gamma-CuMoO$_4$ (at 300 K) was studied in DFT (r2SCAN), where its size of cubic forces relative to harmonic forces in per cent for classical thermal motion equals 16, its percent of heat-carrying phonon scattering due to four-phonon processes equals 16 and its coherence contribution to lattice thermal conductivity in percent equals 20.

tetragonal In$_2$Te$_2$Se (I4$_1$md, No. 109) was studied in DFT (r2SCAN), where its NLO coefficient d$_{powder}$ equals 10.9 pm/V, its d$_{max}$ for E(2ω) ∥ E(ω) equals 15.6 pm/V and its Miller's delta equals 0.087 pm/V.

Within DFT (r2SCAN), orthorhombic NbNiP$_2$ (Pnma, No. 62) is found to have a median phonon energy weighted by contribution to the resistivity at 77 K of 20 meV.

orthorhombic Y$_4$O$_4$Se$_3$ (Amm2, No. 38) was studied in DFT (r2SCAN), where its elastic stiffness C44 equals 49.1 GPa, its elastic stiffness C55 equals 7.6 GPa and its elastic stiffness C66 equals 61.4 GPa.

Gd5O4(SeO3)2Br3 (C2/m) was studied in r2SCAN and HSE06, where its high-frequency dielectric constant equals 3.79, its vibrational part of the static dielectric constant equals 14.6, its optical refractive index equals 1.95, its Δn equals 0.111, its below-gap reflectance equals 0.103 and its α$_{el}$ equals 39.9 Å³ per formula unit.

Within DFT (r2SCAN), monoclinic La$_2$N$_2$S (C2/c, No. 15) is found to have an average second-order on-site IFC of La atoms of 159 N/m, an average second-order on-site IFC of N atoms of 245 N/m and an average second-order on-site IFC of S atoms of 89 N/m.

hexagonal Hf (P6$_3$/mmc, No. 194) was studied in DFT (r2SCAN), where its ω$_p$ (E ∥ a) equals 4.8 eV and its Drude plasma energy ħω_p in the c direction equals 3.6 eV.

tetragonal MgGeN$_2$ (I$\bar{4}$2d, No. 122) was studied in DFT (r2SCAN), where its d$_{NN}$(Ge–N) equals 1.87 Å and its d$_{NN}$(Mg–N) equals 2.08 Å.